Formula & Symmetry & Theory & Result & measured \\
\hline
CuInSe$_{2}$ & P4/m & r2SCAN+rVV10 & mean surface energy of the equilibrium shape 0.35 J/m²; share of the equilibrium shape on its main form of face 44 %; flatness of the equilibrium shape 1; elongation of the equilibrium shape 1.65; sphericity of the equilibrium shape 0.88; formation energy of a 5 nm particle -0.356 eV per atom & - \\
orthorhombic-I ZrO$_{2}$ & Pbca & DFT-r2SCAN & mean surface energy of the equilibrium shape 1.27 J/m²; share of the equilibrium shape on its main form of face 52 %; flatness of the equilibrium shape 1.02; elongation of the equilibrium shape 1.02; sphericity of the equilibrium shape 0.91; formation energy of a 5 nm particle -3.610 eV per atom & ZrO2 (amorphous): mean surface energy = 0.7 J/m² (surface enthalpy, derived from calorimetric data) \\
HfMo$_{6}$S$_{14}$Cl$_{12}$ & P$\bar{3}$m1 & r2SCAN+D4 & mean surface energy of the equilibrium shape 0.24 J/m²; share of the equilibrium shape on its main form of face 50 %; flatness of the equilibrium shape 1.88; elongation of the equilibrium shape 1; formation energy of a 5 nm particle -1.013 eV per atom & - \\
Pb2Y4N3 & P-3m1 & DFT-r2SCAN & mean surface energy of the equilibrium shape 0.49 J/m²; share of the equilibrium shape on its main form of face 62 %; flatness of the equilibrium shape 3.61; elongation of the equilibrium shape 1; sphericity of the equilibrium shape 0.67; formation energy of a 5 nm particle -1.250 eV per atom & - \\